Computed values

Ta2Te3(20-1)/ZnSe(110) stack by r²SCAN+rVV10 → shortest interatomic distance across the interface 3.51 angstrom, interface dipole Δ -0.07 eV
Ag(111)/corundum-type Al2O3(0001) by r²SCAN+rVV10 → metal–substrate distance 2.30 angstrom
Al0.9375In0.0625As/GaAs heterojunction on GaAs(110) by HSE06 with spin–orbit coupling → conduction band discontinuity ΔE_c (positive if higher in GaAs) -0.106 eV, valence band discontinuity ΔE_v (positive if higher in Al0.9375In0.0625As) -0.486 eV, calculated E_g(Al0.9375In0.0625As) 1.897 eV, calculated E_g(GaAs) 1.304 eV
rhombohedral CuAlO2(01-12)/orthorhombic BaTiO3(100) stack by r²SCAN+rVV10 → interface separation energy 1.69 J/m^2, shortest interatomic distance across the interface 1.91 angstrom, interface dipole Δ 0.95 eV
Na(110)/Ta-terminated Ta2N(0001) by r²SCAN+rVV10 → work of interfacial separation per unit area 1.63 J/m^2, W_adh (upper limit 2 × metal surface energy) 0.53 J/m^2, Young's contact angle 0 degrees, metal–substrate distance 2.82 angstrom
W(110)/Al2SiO5(001) by r²SCAN+rVV10 → metal–substrate distance 2.10 angstrom
ferroelectric orthorhombic HfO2(100)/Sr3GeO(010) stack by r²SCAN+rVV10 → shortest interatomic distance across the interface 1.97 angstrom, interface dipole Δ 1.07 eV
YIn on F-terminated diamond(110) by r²SCAN with HSE06 band edges (remark: this method failed its lab check) → electron Schottky barrier 1.94 eV, hole Schottky barrier 3.35 eV